Q: What does DD-RSH-CAM with spin-orbit coupling give for CsI5Tl4 (P4/mmm)?
A: The calculated excess of the least direct gap over the band gap by DD-RSH-CAM is 0.41 eV.